Calculated properties

Compound; Symmetry; System; Theory; Remark; Result
germanium (100)-(2×1) with a single chlorine on each dimer atom; -; etch step Cl2(g) → Cl (held as an anion, near the surface but with no covalent bond to it) + Cl (on the site's own Ge and its neighbour Ge), with the surface's Ge-Ge parted (the first reaction of Cl2 near the Ge-Ge back bond of (*Ge)2(*GeCl)GeCl), 1.28 nm² cell; rev-vdW-DF2//r²SCAN+rVV10; not checked against measurements; "adsorption energy of the unreacted molecule (negative = exothermic) -0.17 eV; energy of reaction, separated reactants to product -0.19 eV"
Ta(NMe2)5 adsorbed on amorphous Al2O3 with 7.2 OH per nm²; -; coverage 0.45 per nm², intact; r²SCAN+rVV10; "partly dissociated, with a bond stretched by over 18%; one small patch, and a learned potential made the glass; the surface is metastable, as it has a lower form; at best metastable, as a reacted form is lower in r2SCAN+rVV10; a bond of the surface opens"; "surface deformation energy 2.22 eV; deformation energy of the adsorbate 1.73 eV; E_int between the deformed adsorbate and surface -5.56 eV; nonlocal dispersion contribution to the adsorption energy -0.94 eV"
Si(100)-(2×1), with one OH and one H on each dimer, and every OH on the same side of the row; -; "band of the antisymmetric C-H stretch of CH2 bonded to C and N (mixed with the antisymmetric C-H stretch of CH3 bonded to N; the higher in wavenumber of 2 such; one mode per cell) at the reacting site after the step O-H* + Hf(NEtMe)4 → O-Hf(NEtMe)3* + HNEtMe, 1.2 nm² cell"; r²SCAN+rVV10; "not checked against measurements; this method's intensities are noisy on Si and Ge, and weak ones by twofold or more; the product may have lower forms"; integrated IR absorption intensity per cell, polarised along the surface normal 0.4 km/mol
second intermediate in the aqueous cleavage of the Si-Ge bond of SiH2(GeH3)-GeH3 (a cluster model of SiGe) by F⁻ with NH4⁺; -; "3 further explicit waters, etchant at 1 mol/L, its parts already together, direct path with no adduct; at this point: with the bond broken and a new group on the center"; ωB97M-V/SMD//B3LYP-D4; -; "central Si atomic charge (IAO) 0.93 e; IAO partial charge of the leaving germanium atom -0.41 e"
fluorite-type cobalt disilicide; -; Co-vacancy-assisted migration of Co-site Ta, path: the lowest for long-range travel; RPBE; not checked against measurements; "lowest principal value of the migration dipole tensor, P_saddle − ⟨P_ground⟩ with the ground state averaged over its orientations (positive when it dilates the lattice) -2.9 eV; middle principal value of the elastic dipole difference between the transition state and the orientational average of the ground state, positive for expansion 8.4 eV; largest principal value of the saddle-point elastic dipole tensor relative to the orientationally averaged ground-state dipole tensor (positive for lattice expansion) 13.2 eV"
gas-phase dissociative electron attachment e⁻ + ZnMe(Me-amd) → Zn(Me-amd) + CH3⁻; -; Me-amd: N,N'-dimethylacetamidinato; B2GP-PLYP-D3(BJ)//ωB97X-D3(BJ); not checked against measurements; thermochemical threshold at 0 K 3.13 eV
free pair of neutral silver atoms; -; lowest electronic state found, classical scattering by the repulsive part of the potential, Ag striking Ag at rest, by laboratory energy; scalar-relativistic r²SCAN; not checked against measurements; "cross-section for nuclear stopping at an energy of 200 eV 525 eV Å²; cross-section for nuclear stopping at an energy of 600 eV 1010 eV Å²; cross-section for nuclear stopping at an energy of 2000 eV 1880 eV Å²; cross-section for nuclear stopping at an energy of 6000 eV 3120 eV Å²"
amorphous Ga-Zn oxide (Ga:Zn = 2:1); -; "Zn atom (neighbours O at 1.91, 1.93, 2.06 and 2.11 Å; nearest metal Zn at 2.74 Å; 3.86 Å from the defect) at an O vacancy (charge +2; the missing O was bonded to 1 Ga and 2 Zn; nearest metals Ga at 1.9 Å, Zn at 2.9 Å, Ga at 2.9 Å, Zn at 3.0 Å and Zn at 3.1 Å)"; LAK on r²SCAN geometries; "such values missed their lab check; a learned potential made the glass"; "⁶⁷Zn NMR quadrupolar coupling parameter C_Q -24.6 MHz; ηQ 0.41"
β-Si3N4(10-10) with 4.5 surface NH2 and 4.5 surface NH species per square nanometre; -; reaction N-H* + SiMe3(NMe2) → N-SiMe3* + HNMe2 (first ligand exchange), 1.32 nm² cell; r²SCAN+rVV10; this method missed its lab check on barriers; "transition-state energy relative to the adsorbed state 1.80 eV; ETS relative to separated reactants 1.09 eV; backward barrier from the adsorbed products 1.61 eV; energetic span δE, max(Ej − Ei) with state j after state i, desorption included 1.80 eV"
clean W(110); -; "reaction [C2H3O2]* + MoO2Cl2 → Cl* + [C2H3O2]MoO2Cl* at a full inhibitor layer of acetic acid (bound by AcOH → C2H3O2* + ½ H2; 7.4 per nm²), less one molecule per cell,, 1.48 nm² cell"; optB88-vdW//r²SCAN+rVV10; not checked against measurements; ΔE_rxn (separated reactants → adsorbed products) -0.22 eV
amorphous indium gallium oxide with an atomic In:Ga ratio of 1:1; -; "O atom (bonded to 3 In and 1 Ga; 3.41 Å from the defect) at interstitial H (charge -1; as a hydroxyl; nearest metals In at 2.7 Å, In at 2.7 Å, Ga at 2.9 Å, In at 3.0 Å and In at 3.0 Å)"; r²SCAN; "such values missed their lab check; a learned potential made the glass; metals trap two of the electrons, and in HSE06 such forms are almost never as stable as charge +1"; "oxygen-17 quadrupolar coupling C_Q -1.74 MHz; ηQ 0.53"
gallium antimonide; #216; substitutional S on the Sb sublattice at an anti-phase boundary on (110), charge +1, relative to its site in the bulk; PBEsol on rescaled r²SCAN geometries (VASP); not checked against measurements; "site energy at 1.2 Å from the fault center with 3 Ga and 1 Sb neighbors 0.326 eV; site energy at 3.2 Å from the fault center with 4 Ga neighbors -0.039 eV"
W + Tl system (two neutral atoms in free space); -; lowest electronic state found, classical scattering by the repulsive part of the potential, by centre-of-mass energy; scalar-relativistic LDA; not checked against measurements; "MTCS at 100 eV 5.83 Å²; MTCS at 300 eV 3.82 Å²; MTCS at 1000 eV 2.27 Å²; MTCS at 3000 eV 1.33 Å²"
gas-phase ion-pair formation e⁻ + W(OMe)4 → W(OMe)3⁺ + OCH3⁻ + e⁻; -; -; PBE0-D3(BJ)//ωB97X-D3(BJ); not checked against measurements; thermochemical threshold at 0 K 8.01 eV
the reaction NH3* + I* → NH2* + HI* on Al-terminated Al3Ti(110); -; -; rev-vdW-DF2; -; "TS N···H distance (bond cleavage) 1.67 Å; H–I distance in the transition state, forming bond 1.76 Å; absolute value of the transition-state imaginary frequency, frozen slab 431 cm^-1; q_Bader(ads) at the TS -0.85 e; ZPVE correction to the forward barrier height -0.18 eV"
free-standing (100) slab of monoclinic (P21/c) HfO2 with 6 cation layers; -; with 1 × (3 O replaced by 2 N) on each face per 27 Å² cell; one-shot HSE06 on r²SCAN+rVV10 orbitals and geometries; not checked against measurements; "specific surface energy (mean of both faces, relative to the crystal and free NH3 and H2O at 0 K) 4.5 J m-2; relative energy ΔE with the bulk m-phase (P21/c) and isolated NH3 and H2O at 0 K as reference states 1286.5 meV per cation; substitution energy relative to the bare film per 3 O replaced with 2 N, with NH3 as reactant and H2O as product (negative if favourable) 4.619 eV; ionisation energy change ΔIE from the bare film (bulk band-edge reference, two-face average) -1.90 eV"
gaseous SnMeF; -; name: fluoro(methyl)tin; ωB97X-D3(BJ); -; "zero-point energy correction 0.995 eV; harmonic wavenumber of the lowest-frequency vibration 90 cm^-1; highest harmonic frequency ω_max 3150 cm^-1"
bare MgO(100); -; reaction Mg* + Htfac(g) → Mg(tfac)* + H* (on O) (tfac = trifluoroacetylacetonate) at a top Mg atom (originally bonded to 5 O), 1.41 nm² cell; HSE06-D3(BJ)//r²SCAN+rVV10; not checked against measurements; reaction energy of ligand uptake -1.82 eV
platinum; #225; Pt-site Ge at the energy barrier top for 1/6[11-2] shear on (111); PBEsol on r²SCAN geometries; not checked against measurements; E_seg at the site nearest the fault plane, negative for binding -0.089 eV
Mo; Im-3m; cleavage through a sheet of interstitial H in the (100) plane, 20.14 H per nm² or 2 per primitive cell of the plane, neutral cell, cut between atomic planes 1.58 Å apart; r²SCAN; "not checked against measurements; may depend on the slab's thickness; r2SCAN probably overstates the clean faces' magnetism"; relaxed cleavage energy (sum over both faces) 3.86 J m-2
gas-phase dissociative electron attachment e⁻ + NbEtF4 → NbF4 + C2H5⁻; -; -; B2GP-PLYP-D3(BJ)//ωB97X-D3(BJ); not checked against measurements; thermochemical threshold at 0 K 2.58 eV
TS2 of the aqueous GeCl3-OGeH3 + HF + H3O⁺ reaction (Ge–O cleavage, cluster model of GeO2); -; "3 further explicit waters, etchant at 1 mol/L, its parts already together, associative path; at this point: H transfer"; ωB97M-V/SMD//B3LYP-D4; -; "Wiberg bond index (WBI) for the Ge-O bond to the departing group 0.62; central Ge atomic charge (IAO) 1.30 e; IAO partial charge of the leaving oxygen atom -0.79 e"
Si4O5N2 glass; -; reaction Si-N + HF → Si-F + H-N of one molecule with one Si-N bond, at one 1.62 Å bond picked for a low transition state, with the attacked Si bonded to 4 N, and the leaving N to 2 Si at an angle of 142° to the bond; rev-vdW-DF2 on r²SCAN+rVV10 geometries; "not checked against measurements; a learned potential made the glass"; pre-reaction complex (PRC) formation energy from the free gas molecule and the empty glass host -0.48 eV
TiO2:La (rutile, 2 La_Ti + 1 V_O in 8 f.u.); -; lowest arrangement found, (110) film at +2% biaxial strain, space group P1, the ideal rutile cell's axes a ≤ b; LDA; "not checked against measurements; the rutile cell is partly reconstructed; for one orientation of the dopants"; "a 4.928 Å; b-axis lattice constant 4.989 Å; unit-cell edge length c 3.122 Å; Vf.u. 37.67 Å^3; max(abs(α − 90°), abs(β − 90°), abs(γ − 90°)) 9.5 degrees"
Al_4 on the α-cristobalite SiO2(101) surface, surface F concentration 4.9 nm⁻²; -; lowest heaped or upright form; r²SCAN+rVV10; -; "minimum Al-Al interatomic distance in the cluster 2.54 Å; shortest interatomic distance to F in the surface 3.56 Å; total Bader charge of the cluster 0.11 e; net Hirshfeld spin moment of the cluster 1.9 μB; E_adh (vs. isolated cluster at its as-adsorbed geometry, positive if bound) 0.30 eV"
electron-induced fragmentation of gas-phase SrCl into Cl⁺, a neutral strontium atom and 2 outgoing electrons; -; -; B2GP-PLYP-D3(BJ)//ωB97X-D3(BJ); not checked against measurements; thermochemical threshold at 0 K 17.16 eV
Rh(CO)2 adsorbed on Al/Rh-terminated RhAl(110); -; -; rev-vdW-DF2; -; "net Bader charge of the adsorbate -1.17 e; adsorption-induced work function shift Δφ for a surface area of 1.01 nm² per adsorbate 0.32 eV; highest adsorbate normal-mode frequency (harmonic approximation) 1851 cm^-1"
3C-SiC; F-43m; interstitial Fe, charge +2, no free-carrier scattering, 1e20 defects/cm³; PBEsol (partly with r²SCAN force constants) + T-matrix and Boltzmann transport; "the same calculation in r2SCAN missed its lab check on dopants that give free carriers; the defect's scattering is probably a little low"; "mean defect-induced phonon scattering rate at 2 THz 0.36 ns⁻¹; mean defect-induced phonon scattering rate at 3 THz 2.1 ns⁻¹; mean defect-induced phonon scattering rate at 4 THz 7.7 ns⁻¹; mean defect-induced phonon scattering rate at 6 THz 41 ns⁻¹; mean defect-induced phonon scattering rate at 8 THz 110 ns⁻¹; mean defect-induced phonon scattering rate at 12 THz 130 ns⁻¹"
the third transition state in the aqueous cleavage of the Si-Si bond of SiH2(OH)-SiH(SiH3)2 (a cluster model of silicon) by HF2⁻; -; "3 further explicit waters, etchant at 1 mol/L, associative path; at this point: H transfer"; ωB97M-V/SMD//B3LYP-D4; -; "central Si atomic charge (IAO) 1.43 e; IAO partial charge of the leaving silicon atom -0.26 e"
polar orthorhombic (Pca21) ZrO2 with Ba on 3.12% of the cation sites and compensating vacancies on 1.56% of the O sites; -; (001) film at -2% biaxial strain, one quasi-random Zr31BaO63 cell, uniform polarization reversal with the polar and spacer layers swapping roles; r²SCAN; not checked against measurements; "ΔEsw (switching barrier) 62.8 meV per formula unit; ΔE between final and initial polarization states, E_final − E_initial, with dopants kept on their original sites 36.1 meV per formula unit; half the switched polarization along c 53.5 μC/cm2"
gas-phase dissociation SiMe3(vinyl) → SiMe2(vinyl) + CH3; -; -; B2GP-PLYP-D3(BJ)//ωB97X-D3(BJ); not checked against measurements; bond dissociation energy D_0 3.79 eV
half-Heusler MgPtSb; F-43m; r2SCAN structure; r²SCAN + SOC; -; vF (Fermi-surface average) 8.82 ×10⁵ m/s